Computed values

AlB3P3As (Pm) / SevenNet-l3i5 (machine-learned potential) (remark: without LO-TO splitting) / highest Γ-point phonon frequency 810 cm-1
Bi3SbS4Br4 (P1), (100)-plane biaxial strain: +1.2% / r2SCAN+D3(BJ) (remark: without LO-TO splitting) / highest Γ-point phonon frequency 322 cm-1
Ni-Ag-Al compound Ni4AgAl5 (P4/mmm) / PET-OMat-S (machine-learned potential) (remark: without LO-TO splitting) / highest Γ-point phonon frequency 356 cm-1
Li-Ga compound Li2Ga (Cmcm), -1% [010] uniaxial strain / HSE (remark: without LO-TO splitting) / highest Γ-point phonon frequency 416 cm-1
CdCuTeF (P4/nmm) / PET-MAD-S 1.6 (machine-learned potential) (remark: without LO-TO splitting) / highest Γ-point phonon frequency 325 cm-1
CdCuOS (P4/nmm) / MACE-MPA-0 (machine-learned potential) (remark: without LO-TO splitting) / highest Γ-point phonon frequency 533 cm-1
Bi12SnO20 (I23) / GGA-PBEsol (remark: without LO-TO splitting) / highest Γ-point phonon frequency 619 cm-1
chromium iridium telluride (CrIrTe) (Cmcm), sheared by +2.4% between the [010] and [001] axes / rVV10 (remark: without LO-TO splitting) / highest Γ-point phonon frequency 323 cm-1